Simulation summary

Formula	Symmetry	System	Method	Remark	Result
MnSbO3	Pnma	-	r2SCAN+U	-	largest atomic moment 4.08 μB; magnetisation 0.00 T; lead of parallel spins over the best other order -11 meV per magnetic atom
fergusonite LaNbO4	C2/c	-	r2SCAN meta-GGA	-	formation energy -3.42 eV/atom
Ni6Si2B	P-62m	-	r2SCAN meta-GGA	-	theoretical band gap 0.00 eV
K2PbF4	Pbam	-	r2SCAN meta-GGA	-	density 4.46 g/cm³; energy above competing phases 14 meV/atom; cohesive energy 3.91 eV/atom
MnNiAl2	P4/mmm	-	PBEsol+DMFT at 600 K with a fixed double counting	-	magnetic ions' share of the states at the poorer edge of the gap by DMFT, taken as 0 if there is no gap or a wide band sets it 0.00 %
Sc2TeS2	Fddd	-	r2SCAN meta-GGA	-	shear modulus 33 GPa; Young's modulus 83 GPa
Sc4GaTe3	P2/c	-	r2SCAN meta-GGA	-	bulk modulus 64 GPa
Bi2Ge3Se6	R-3m	spin-restricted	optB86b-vdW	-	volume 25.3 Å³/atom
Fe3AlC	R-3m	-	r2SCAN meta-GGA	-	volume 11.1 Å³/atom
PtAg3	Pm-3m	-	r2SCAN meta-GGA	-	theoretical band gap 0.00 eV
Sr2P4O12·6H2O	P-1	-	r2SCAN+rVV10	-	density 2.70 g/cm³; energy above competing phases 21 meV/atom; cohesive energy 4.63 eV/atom
CaMn2SnO6	R3	-	r2SCAN+U	-	bulk modulus 148 GPa
ordered Mg0.8Zn0.2S	R3m	-	HSE06 hybrid DFT	-	formation energy -1.44 eV/atom
CuGaSnS4	I-4	-	r2SCAN meta-GGA	-	bulk modulus 45 GPa
Ta2AuAl3	P63/mmc	-	r2SCAN meta-GGA	-	volume 15.8 Å³/atom
Ag2GeTeO6	R3	-	the RPA on formation and cohesion (on r2SCAN's orbitals)	-	formation energy by the RPA -1.06 eV per atom; cohesive energy by the RPA 3.69 eV per atom
SrCu2Ga	R-3m	-	r2SCAN meta-GGA	-	formation energy -0.28 eV/atom
PrMg2Ni	Cmcm	-	r2SCAN meta-GGA	4f moments left out	net magnetic moment 0.00 μB/atom
YMn2GeSi	I4mm	-	r2SCAN meta-GGA	-	shear modulus 60 GPa; Young's modulus 147 GPa
La2InGa2	Cmmm	-	r2SCAN meta-GGA	-	shear modulus 37 GPa; Young's modulus 90 GPa
(110)-oriented CaLaAlO4 surface	I4mm	-	r2SCAN meta-GGA	-	surface energy 1.36 J/m2
Tl2HgSnSe4	I-42m	-	r2SCAN+rVV10	-	net magnetic moment 0.00 μB/atom
Mn4Co8GaSi3	R-3m	-	r2SCAN meta-GGA	-	shear modulus 123 GPa; Young's modulus 312 GPa
Mg2CdZn2Te5	I-4m2	(100) surface	r2SCAN+rVV10	-	surface energy 0.43 J/m2